First-principles data

ωB97M-V//ωB97X-D3(BJ) gives the gas-phase dissociation AsFBr⁻ → AsBr⁻ + F (remark: not checked against measurements; a ground state's spin is unsure) a fragmentation energy at 0 K of 4.50 eV.